DFT results

crystal & symmetry & system & method & result \\
\hline
AlFeSi (110) & I4mm, no. 107 & - & DFT (r2SCAN) & adsorption energy E$_{ads}$ of H at the r2SCAN level -0.154 eV \\
CaIrO3 & Cmcm & (001) surface, slab: large & DFT (r2SCAN) & adsorption energy E$_{ads}$ of H at the r2SCAN level -1.24 eV; ΔE$_{ads}$(CH$_{3}$) at the r²SCAN level -0.10 eV; ΔE(H*) − ΔE(CH$_{3}$*) computed with r2SCAN -1.14 eV \\